DFT results

Sb3AsNb4O16 [P1, No. 1] by DFT (PBEsol) (remark: doubtful) → directional harmonic mean hole mass ⟨1/mh*⟩⁻¹ 1.327 m0
RbKNaTaSe4 [I-4, No. 82] by N12 → directional harmonic mean hole mass ⟨1/mh*⟩⁻¹ 1.495 m0, Γ-point frequency of the computational cell's topmost phonon branch 271.2 cm-1